Computed values

With PBEsol (partly with r2SCAN force constants) + T-matrix and Boltzmann transport, we obtain for Re_C in 4H-CSi (4H polytype, quasi-cubic (k) C site, charge +3, Re relaxed off the site, no free-carrier scattering, averaged over directions) (remark: the same calculation in r2SCAN missed its lab check on dopants that give free carriers; the defect's scattering is probably a little low; from a small supercell, whose images affect the defect strongly) a defect density threshold for 10% suppression of κ_ph at T = 300 K of 6.6e+17 per cm³ and a defect density threshold for 50% suppression of κ_ph at T = 300 K of 1.4e+19 per cm³.
Calculations on Clᵢ in cubic BN (F4̄3m) (charge +1, no free-carrier scattering) with r2SCAN + T-matrix and Boltzmann transport (remark: this method missed its lab check on dopants that give free carriers; the defect's scattering is probably a little low; may not be converged in the phonon mesh; rough, as a distortion around the defect is nearly unstable) yield a defect density threshold for 10% suppression of κ_ph at T = 300 K of 2.1e+18 per cm³ and a defect density threshold for 50% suppression of κ_ph at T = 300 K of 2.9e+19 per cm³.
With PBEsol (partly with r2SCAN force constants) + T-matrix and Boltzmann transport, we obtain for interstitial Fe in AlSb (F-43m) (neutral, 2 unpaired electrons) (remark: the same calculation in r2SCAN missed its lab check; leaves out scattering by the defect's spin or reorientation) a defect density threshold for 10% suppression of κ_ph at T = 300 K of 1.2e+19 per cm³ and a defect density threshold for 50% suppression of κ_ph at T = 300 K of 1.8e+20 per cm³.
Calculations on Cd_Ga in beta-Ga₂O₃ (C2/m) (octahedral Ga site, charge -1, no free-carrier scattering, averaged over directions) with PBEsol (partly with r2SCAN force constants) + T-matrix and Boltzmann transport (remark: the same calculation in r2SCAN missed its lab check on dopants that give free carriers; the defect's scattering is probably a little low) yield a defect density threshold for 10% suppression of κ_ph at T = 300 K of 4.4e+19 per cm³ and a defect density threshold for 50% suppression of κ_ph at T = 300 K of 9.2e+20 per cm³.
Calculations on oxygen vacancies in rutile GeO₂ (P4₂/mnm) (neutral, averaged over directions) with PBEsol (partly with r2SCAN force constants) + T-matrix and Boltzmann transport (remark: the same calculation in r2SCAN missed its lab check; a lower structure may have been missed; this charge state may not be the stable one) yield a defect density threshold for 10% suppression of κ_ph at T = 300 K of 1.7e+19 per cm³ and a defect density threshold for 50% suppression of κ_ph at T = 300 K of 2.8e+20 per cm³.
With r2SCAN + T-matrix and Boltzmann transport, we obtain for Sb_Zn in sphalerite TeZn (charge +1, no free-carrier scattering) (remark: this method missed its lab check on dopants that give free carriers; the defect's scattering is probably a little low) a defect density threshold for 10% suppression of κ_ph at T = 300 K of 1.2e+18 per cm³ and a defect density threshold for 50% suppression of κ_ph at T = 300 K of 4.9e+19 per cm³.
Calculations on a vacancy on O's site in ZnInGaO4 (R3m) (ordered model, (3 Ga + 1 Zn)-coordinated O site, neutral, averaged over directions) with HSE06 (partly with r2SCAN force constants) + T-matrix and Boltzmann transport (remark: the same calculation in r2SCAN missed its lab check; the real, disordered material conducts heat much less well; a lower structure may have been missed; this charge state may not be the stable one) yield a defect density threshold for 10% suppression of κ_ph at T = 300 K of 6.3e+19 per cm³.
Calculations on Co_Al in 2H-AlN (charge +2, no free-carrier scattering, averaged over directions) with r2SCAN + T-matrix and Boltzmann transport (remark: this method missed its lab check on dopants that give free carriers; the defect's scattering is probably a little low) yield a defect density threshold for 10% suppression of κ_ph at T = 300 K of 7.5e+18 per cm³ and a defect density threshold for 50% suppression of κ_ph at T = 300 K of 1.1e+20 per cm³.
Calculations on Er on Ge's site in diamond-cubic Ge (Fd-3m) (charge +1, Er relaxed off the site, no free-carrier scattering) with r2SCAN + T-matrix and Boltzmann transport (remark: this method missed its lab check on dopants that give free carriers; rough, as its electronic state depends on the k-points; sensitive to a small gap between the defect's levels; its structure depends on the supercell's size) yield a defect density threshold for 10% suppression of κ_ph at T = 300 K of 2.4e+18 per cm³ and a defect density threshold for 50% suppression of κ_ph at T = 300 K of 5.1e+19 per cm³.
With r2SCAN + T-matrix and Boltzmann transport, we obtain for a Cu atom occupying a B lattice site in cubic boron monophosphide (charge -2, no free-carrier scattering) (remark: this method missed its lab check on dopants that give free carriers) a defect density threshold for 10% suppression of κ_ph at T = 300 K of 1.3e+18 per cm³ and a defect density threshold for 50% suppression of κ_ph at T = 300 K of 3.4e+19 per cm³.
Calculations on C_O in rutile O₂Sn (P4₂/mnm) (charge -1, 1 unpaired electron, no free-carrier scattering, averaged over directions) with PBEsol (partly with r2SCAN force constants) + T-matrix and Boltzmann transport (remark: the same calculation in r2SCAN missed its lab check on dopants that give free carriers; the defect's scattering is probably a little low; leaves out scattering by the defect's spin or reorientation) yield a defect density threshold for 10% suppression of κ_ph at T = 300 K of 9.9e+19 per cm³.
Calculations on Mnᵢ in ZB AsGa (charge +2, 5 unpaired electrons, no free-carrier scattering) with PBEsol (partly with r2SCAN force constants) + T-matrix and Boltzmann transport (remark: the same calculation in r2SCAN missed its lab check on dopants that give free carriers; the defect's scattering is probably a little low; leaves out scattering by the defect's spin or reorientation) yield a defect density threshold for 10% suppression of κ_ph at T = 300 K of 2.5e+19 per cm³ and a defect density threshold for 50% suppression of κ_ph at T = 300 K of 3.9e+20 per cm³.
Calculations on interstitial As in MgO (Fm-3m) (charge -1, no free-carrier scattering) with PBEsol (partly with r2SCAN force constants) + T-matrix and Boltzmann transport (remark: the same calculation in r2SCAN missed its lab check on dopants that give free carriers; the defect's scattering is probably a little low) yield a defect density threshold for 10% suppression of κ_ph at T = 300 K of 8.8e+18 per cm³ and a defect density threshold for 50% suppression of κ_ph at T = 300 K of 1.1e+20 per cm³.
With HSE06 (partly with r2SCAN force constants) + T-matrix and Boltzmann transport, we obtain for B_In in wurtzite InN (P6₃mc) (charge +1, 1 unpaired electron, B relaxed off the site, no free-carrier scattering, averaged over directions) (remark: the same calculation in r2SCAN missed its lab check on dopants that give free carriers; the defect's scattering is probably a little low; leaves out scattering by the defect's spin or reorientation; from a small supercell, whose images affect the defect strongly) a defect density threshold for 10% suppression of κ_ph at T = 300 K of 3.3e+18 per cm³ and a defect density threshold for 50% suppression of κ_ph at T = 300 K of 4.9e+19 per cm³.
Calculations on interstitial P in α-Al2O3 (R-3c) (charge -1, no free-carrier scattering, averaged over directions) with PBEsol (partly with r2SCAN force constants) + T-matrix and Boltzmann transport (remark: the same calculation in r2SCAN missed its lab check on dopants that give free carriers; the defect's scattering is probably a little low) yield a defect density threshold for 10% suppression of κ_ph at T = 300 K of 1.5e+19 per cm³ and a defect density threshold for 50% suppression of κ_ph at T = 300 K of 2.2e+20 per cm³.